Computed values

[DFT (r2SCAN)] a-Ga-Zn-O (cation ratio Ga:Zn = 1:2), Zn atom (bonded to 4 O; 3.43 Å from the defect) at an O vacancy (charge 0; the missing O was bonded to 3 Ga; nearest metals Ga at 1.4 Å, Ga at 1.7 Å, Ga at 2.4 Å, Zn at 3.4 Å and Zn at 3.7 Å) (remark: such values missed their lab check; a learned potential made the glass; includes a lasting rearrangement of the glass): ⁶⁷Zn quadrupole coupling C_Q (eQV_zz/h) = -17.4 MHz, asymmetry parameter η of the electric field gradient tensor = 0.40
[DFT (r2SCAN)] non-crystalline In–Ga–Zn oxide with [In]:[Ga]:[Zn] = 2:1:3, Zn atom (bonded to 4 O at 1.92 to 2.06 Å), defect-free, quenched sample 3 (remark: such values missed their lab check; a learned potential made the glass): ⁶⁷Zn quadrupole coupling C_Q (eQV_zz/h) = 12.7 MHz, asymmetry parameter η of the electric field gradient tensor = 0.51
[LAK on r2SCAN geometries] amorphous In-Zn oxide (In:Zn = 1:5), Zn atom (bonded to 3 O and 1 H; to 4 O without the defect; 1.88 Å from the defect) at an O vacancy holding one H (charge -1; as H on metal; the missing O was bonded to 4 Zn; nearest metals Zn at 1.9 Å, Zn at 1.9 Å, Zn at 2.0 Å, Zn at 2.5 Å and In at 3.0 Å) (remark: such values missed their lab check; a learned potential made the glass; it may ionize in a larger cell; metals trap two of the electrons, and in HSE06 such forms are almost never as stable as charge +1): ⁶⁷Zn quadrupole coupling C_Q (eQV_zz/h) = 29.0 MHz
[HSE06 on r2SCAN geometries] a-Ga-Zn-O (cation ratio Ga:Zn = 1:1), Zn atom (bonded to 4 O; to 5 O without the defect; 3.79 Å from the defect) at an O vacancy (charge +2; the missing O was bonded to 1 Ga and 2 Zn; nearest metals Zn at 1.9 Å, Ga at 2.4 Å, Zn at 2.4 Å, Ga at 2.7 Å and Zn at 2.8 Å) (remark: such values missed their lab check; a learned potential made the glass): ⁶⁷Zn quadrupole coupling C_Q (eQV_zz/h) = 38.3 MHz
[DFT (r2SCAN)] a-In-Zn-O (cation ratio In:Zn = 1:2), Zn atom (bonded to 4 O; 3.44 Å from the defect) at an O vacancy with one H 2.4 Å away (charge -1; as H on metal; the missing O was bonded to 2 In and 2 Zn; the metals nearest to the vacant site are In at 1.8 Å, Zn at 2.2 Å, In at 2.4 Å, Zn at 2.4 Å and Zn at 3.5 Å) (remark: such values missed their lab check; a learned potential made the glass; it may ionize in a larger cell; metals trap two of the electrons, and in HSE06 such forms are almost never as stable as charge +1): ⁶⁷Zn quadrupole coupling C_Q (eQV_zz/h) = 15.8 MHz, asymmetry parameter η of the electric field gradient tensor = 0.64
[DFT (r2SCAN)] amorphous Ga-Zn oxide (Ga:Zn = 1:5), Zn atom (bonded to 4 O; 3.43 Å from the defect) at an O vacancy holding one H (charge +1; as H on metal; the missing O was bonded to 4 Zn; nearest metals Zn at 1.8 Å, Zn at 1.9 Å, Zn at 2.6 Å, Zn at 2.7 Å and Zn at 3.1 Å) (remark: such values missed their lab check; a learned potential made the glass): ⁶⁷Zn quadrupole coupling C_Q (eQV_zz/h) = -12.7 MHz, asymmetry parameter η of the electric field gradient tensor = 0.88
[HSE06 on r2SCAN geometries] a-Ga-Zn-O (cation ratio Ga:Zn = 2:1), Zn atom (bonded to 4 O at 1.91 to 2.09 Å), defect-free, quenched sample 8 (remark: such values missed their lab check; a learned potential made the glass): ⁶⁷Zn quadrupole coupling C_Q (eQV_zz/h) = 32.0 MHz
[HSE06 on r2SCAN geometries] non-crystalline In–Ga–Zn oxide with [In]:[Ga]:[Zn] = 1:1:2, Zn atom (bonded to 4 O at 1.86 to 2.09 Å), defect-free, quenched sample 7 (remark: such values missed their lab check; a learned potential made the glass): ⁶⁷Zn quadrupole coupling C_Q (eQV_zz/h) = -31.0 MHz
[DFT (r2SCAN)] amorphous In-Zn oxide (In:Zn = 2:1), Zn atom (bonded to 4 O; to 5 O without the defect; 2.87 Å from the defect) at interstitial H (charge -1; as H on metal; nearest metals In at 1.8 Å, In at 2.0 Å, Zn at 2.9 Å, Zn at 3.1 Å and In at 3.4 Å) (remark: such values missed their lab check; a learned potential made the glass; usually not the lowest form at this charge; the sign means little, as η is near 1): ⁶⁷Zn quadrupole coupling C_Q (eQV_zz/h) = -23.1 MHz, asymmetry parameter η of the electric field gradient tensor = 0.99